Calculations on La3Ni4Ge4 in Immm with r2SCAN yield a calculated bandgap of 0.00 eV.

With Boltzmann equation in r²SCAN+rVV10, we obtain for MgSn2O5 in Cmcm a fractional contribution of intermode tunnelling to κph at T = 300 K from the phonon Boltzmann equation in r2SCAN of 3.20 %, a max/min LTC anisotropy at 300 K (DFT-r2SCAN + BTE) of 1.17, a lowest directional κL at 300 K (r2SCAN, phonon BTE) of 9.87 W/m-K, a mean fractional phonon linewidth at T = 300 K from r²SCAN Boltzmann transport calculations of 2.25 % and an isotropically averaged lattice contribution to the thermal conductivity at 300 K (vdW-corrected r2SCAN) of 10.85 W/m-K.

Calculations on Zn2GeO4 in R-3 with HSE06 yield a lattice thermal conductivity along the most conductive direction at 300 K from the Boltzmann transport equation with HSE06 of 10.09 W/m-K.

With r2SCAN, we obtain for the (101) PdTl2 surface in I4/mcm a workfunction of 3.90 eV.

Calculations on the (311) CoBe2 surface in Fd-3m with r2SCAN yield a workfunction of 4.75 eV.

Calculations on CdIn2SiAs4 in I-42m with r²SCAN+rVV10 yield a bulk modulus B0 of 65 GPa.

With derived from AMSET without the carriers' screening of phonons (r²SCAN's bands fitted to HSE06's, with spin-orbit coupling), and from the phonons' Boltzmann equation (r²SCAN), we obtain for BaCu2GeSe4 in P3121 a peak n-type ZT at 600 K with the lattice thermal conductivity scaled from 300 K of 0.53.

With Boltzmann equation in r²SCAN, we obtain for NaGd4S5 in Immm (remark: without scattering by electrons or spins; metallic, and in good metals electrons carry most of the heat; the lattice part leaves out scattering by electrons, so may be too high) a max/min LTC anisotropy at 300 K (DFT-r2SCAN + BTE) of 2.46, a lowest directional κL at 300 K (r2SCAN, phonon BTE) of 8.73 W/m-K and a r2SCAN direction-averaged lattice thermal conductivity κL at 300 K of 15.95 W/m-K.

Calculations on chalcopyrite CuGaSe2 in I-42d with HSE06 yield a net magnetic moment μ of 0.00 μ_B/atom.

With AMSET without the carriers' screening of phonons (r²SCAN's bands fitted to HSE06's, with spin-orbit coupling), we obtain for HgZn3Se4 in Pmn21 a fraction of electron scattering due to polar phonons in the pure crystal at 900 K of 96 %, a thermoelectric power factor (PF) anisotropy ratio, best/worst axis, with electron doping optimised for the best axis (AMSET, T = 900 K) of 1.3, an n-type PF_max at 900 K (AMSET, best axis) of 4.9 μW/(cm K²), an n-type electrical conductivity from AMSET at a carrier density of 10¹⁹ cm⁻³ and T = 900 K of 122 S/cm and an electron drift mobility μ computed using AMSET at a carrier density of 10¹⁹ cm⁻³ and 900 K of 76 cm² V⁻¹ s⁻¹.

With r2SCAN, we obtain for La2Sn2O7 in P-1 a net magnetic moment μ of 0.00 μ_B/atom.

With r2SCAN, we obtain for the (102) surface of MgCd2ZnTe4 in I-42m an ionization potential of 5.65 eV.

Calculations on Nb2Sb4O11 in P-1 with G0W0 with spin-orbit coupling yield a calculated bandgap of 4.07 eV.

Calculations on Hf3AsN in Cmcm with the Boltzmann equation for a metal (r²SCAN, scaled by Ziman's formula, with PBEsol's spin-orbit correction) yield a ρph(77 K) from Ziman's formula (r2SCAN, with any SOC correction) of 5.45 uOhm cm.

With r2SCAN, we obtain for Ca2ZnN2 in I4/mmm a modulus of elasticity in shear of 49 GPa and an E of 124 GPa.

Calculations on TiVO4 in C2221 with PBE0 yield an E_form of -2.91 eV atom⁻¹.

Calculations on Th3Ru2Al4 in P-6 with r2SCAN yield an E_form of -0.60 eV atom⁻¹.

With r²SCAN+U, we obtain for Zn2CoTeO6 in C2/c a modulus of elasticity in shear of 54 GPa and an E of 146 GPa.

With r2SCAN, we obtain for BaMgZn2 in Pnma a coherence length ξ of the defect-free superconductor of 484.3 nm, a defect-free London length λL with the r2SCAN functional of 84 nm, a r2SCAN-calculated λ × mean-squared phonon energy of 77 meV² and a logarithmic average phonon frequency ω_log in r2SCAN of 8.9 meV.

With r²SCAN+rVV10, we obtain for the (010) NaAsS2 surface in P21/c an E_surf of 0.23 J/m2.

With r²SCAN, harmonic, we obtain for LaGeBi in Cmcm a lowest Γ-point optical phonon frequency (r2SCAN, negative if imaginary) of 51 cm⁻¹, a highest optical phonon frequency at the Gamma point calculated with r2SCAN without LO/TO splitting of 184 cm⁻¹, a lowest cell-doubling phonon frequency (r2SCAN, negative if imaginary) of 32 cm⁻¹, a frequency of the most unstable phonon mode from r2SCAN (negative, or 0 if all modes are stable) of 0 cm⁻¹, a maximum phonon frequency (r2SCAN) of 185 cm⁻¹ and an average phonon frequency ⟨ω⟩ calculated with r2SCAN of 104 cm⁻¹.

Calculations on C40 CrSi2 in P6222 with r2SCAN yield a modulus of elasticity in shear of 176 GPa and an E of 416 GPa. Experiment gives it a shear modulus of 147 GPa and a Young's modulus of 354.6 GPa.

With HSEsol, we obtain for stannite-type Ag2ZnSnS4 a V/N of 22.3 A^3/atom.

Calculations on the (010) BaRh surface in Cmcm with r²SCAN+rVV10 yield an E_surf of 0.45 J/m2.